DFT results

ε1-Cu3Ge (001), 4.5 Å film by vdW-DF3-opt1 => work function 4.88 eV [experiment: Cu3Ge (ε1, orthorhombic, Pmmn): work function = 4.47 eV (film, epitaxial on c-plane sapphire, average, calibrated against HOPG, KPFM)]
Sr2Ga3 (001) (No. 63), 10.8 Å film by hybrid DFT (HSE06) => work function 3.22 eV
AuAl (001) (No. 129), 21.0 Å film by hybrid DFT (HSE06) (remark: doubtful) => work function 4.16 eV
MnCoSn4 (100) (No. 97), 12.9 Å film by DFT (PBEsol) => work function 4.25 eV